DFT results

Q: What does HSE06 give for MgHf2In3 in Cmmm?
A: The calculated E_gap is 0.00 eV.

Q: What does HSE06 give for Sr3As2(010) in Immm (t_film = 6.0 Å)?
A: The calculated E_gap is 0.96 eV.

Q: What does SOGGA give for Pd12TeSeS2 in Imm2?
A: The calculated E_gap is 0.00 eV.

Task: estimate the HSE06 result for CrPd3Cu3(0001) in P63/m (t_film = 11.0 Å) (remark: not the ground state).
Answer: calculated E_gap 0.00 eV

Task: estimate the HSE06 result for a (100)-oriented slab of CuBiO3 (around 10 Å in thickness, indices relative to the ordered structure's axes, outermost Bi exchanged for Sb).
Answer: calculated E_gap 0.00 eV

Task: estimate the PBEsol+DMFT result for VSn2Se6 in C2/m (remark: doubtful: the cells may differ in a second way, such as a distortion that only some of them made, so their differences needn't come from the stated change).
Answer: calculated E_gap 0.00 eV

Task: estimate the HSE06 result for a (001)-oriented slab of YAgS2 (around 12 Å in thickness, indices relative to the ordered structure's axes, outermost S exchanged for Te).
Answer: calculated E_gap 2.44 eV

Q: What does r²SCAN+D3(BJ)-ATM give for the (100) surface of TaNbWSi6 in Fmm2 (9.2 Å film)?
A: The calculated E_gap is 0.00 eV.